| Crystal | Case | Theory | Remark | Result |
|---|---|---|---|---|
| Mg impurity on the Ga site at the interface between TiN(111) and GaN(101̄0) | 3.03·10¹⁴ at./cm² | r2SCAN | the reference site may not be converged; a lone dopant may differ; an idealized interface; this method failed its lab check on Si and Ge | E(solute at interface) − E(solute in bulk GaN) -1.74 eV |
| crystalline VN on amorphous Al2O3 | - | r²SCAN with HSE06 band edges | a learned potential made the glass; doubtful | p-type Schottky barrier 4.323 eV |
| Nb(110)/KMgF₃(110) (cubic perovskite structure) interface | - | r²SCAN+rVV10 | this method failed a lab check: a work of adhesion's change between two substrates | W_sep 0.83 J m-2; W_ad (capped at 2γ_metal) 0.83 J m-2; Young's contact angle 132 degrees |
| tetragonal ZrO₂(100) (distorted by relaxation) deposited on hexagonal WC(112̄0) | - | r²SCAN+rVV10 | an idealized interface; this method failed its lab check | inverse interface capacitance 1/C_i (ions frozen) 0.3 m²/F; clamped-ion EOT penalty 0.1 angstrom |